Simulation summary

1. c-BAs, interstitial zinc (Zn_i), defect charge of +2: DFT-HSE06 d(Zn–B) for the 4 closest B atoms 2.14 Å, Zn–B stretching force constant for the 4 nearest B neighbors 5.3 eV/Å², d(Zn–As) for the 6 closest As atoms 2.50 Å, Zn–As stretching force constant for the 6 nearest As neighbors 5.3 eV/Å²